Computed values

Al2In2PAsSb2 (Fmm2), -2% uniaxial strain along [100] by PET-OMat-S (machine-learned potential) → volume per atom 28.5 Å^3/atom
Gd3OZr (P-4m2, #115), -3% uniaxial strain along [001] by HSE06 → volume per atom 23.7 Å^3/atom
Al2BiInP2 (I-4m2, #119) by r2SCAN → volume per atom 25.6 Å^3/atom
AlMnRu (P4/nmm, #129) by LDA → volume per atom 12.0 Å^3/atom